Compound; Symmetry; Method; Remark; Mixing enthalpy with respect to P2/m Sn2SSe3 and P2/m Sn2STe3 [meV/atom]
monoclinic S2SeSn4Te5; Pm, No. 6; PBEsol+D3(BJ); doubtful: it includes the strain energy of another functional's geometry; 2.806